DFT results

Crystal & Space group & System & Functional & Remark & Result \\
\hline
HfO2 & Pca21 & Al on Hf's site next to Sr on Hf's site & PBE0 & the host may rearrange around Al_Hf–Sr_Hf(+3) & metastable ε(+3/+2) − E_v 0.83 eV \\
Gd2Sn0.5Ru1.5O7 & Fd-3m & random alloy & DFT-r2SCAN & - & average sphere-integrated spin moment magnitude per Gd atom 6.83 μ_B; average sphere-integrated spin moment magnitude per Ru atom 1.18 μ_B \\
Ba2CaF6 & Immm & Nd at the Ca position & r²SCAN with HSE06 band edges & further charges may be stable & 0–0 transition energy for hole capture starting from charge state 0 7.68 eV; lattice reorganization energy λ (h⁺ capture, initial q = 0) 1.53 eV; avg. phonon energy (h⁺ capture at q = 0) 36 meV; lower bound on the electron–phonon coupling strength (Huang–Rhys S) for hole capture at defect charge 0 42.8; classical barrier ΔE_b for non-radiative hole capture in the 0 charge state 6.16 eV; peak photon energy emitted if hole capture by the 0 charge state is radiative 6.15 eV \\
3C-SiC & - & diffusion of interstitial Sn, charge state +4 & RPA+ on HSE06's orbitals & this method missed its lab check & E_m (3D) 4.84 eV \\
2H-SnS2 & - & Al at the Sn position & DFT-HSE06 & - & ε(+1/-1) − E_v 0.68 eV; E_c − ε(+1/-1) 1.64 eV \\
NiS2O6F2 & P-3 & - & r²SCAN+U+rVV10 & - & exfoliation energy normalised by in-plane area 12.6 meV Å⁻²; energy cost per atom of exfoliating a layer 24 meV atom⁻¹; ionisation energy of the monolayer 8.09 eV; electron affinity of an isolated layer 3.50 eV \\
La3Ta0.5Sb0.5O7 & Cmcm & configurationally random alloy & DFT-r2SCAN & - & formation enthalpy -3.4 eV per atom \\
langasite Ba3Fe3NbSi2O14 & - & neutral Ba-site vacancy, Ba-rich growth conditions & r²SCAN+U & - & Δμ_tot -2 μ_B \\
shcherbinaite (V2O5) & - & Cl at the O position, Wyckoff 4e, x = 0.25, y = 0.1, z = 0.49 & DFT-HSE06 & further charges may be stable & ε(+1/0) − E_v 2.17 eV; E_c − ε(+1/0) 1.10 eV \\
VBi & Pmma & - & r²SCAN+rVV10 & - & calculated monolayer bandgap E_g 0.00 eV \\
AgGaTeSe & Cc & Ag-site vacancy, at the chemical potential limit most favorable to the defect & r²SCAN+rVV10 with HSE06 band edges & - & E_form at the VBM (q = 0) 0.66 eV; E_form at the VBM (q = -1) 0.69 eV \\
Y4Co4Ga & C2/m & (100)-oriented surface, outermost layer Y, subsurface Y and Co & DFT-r2SCAN & - & work function φ 2.6 eV \\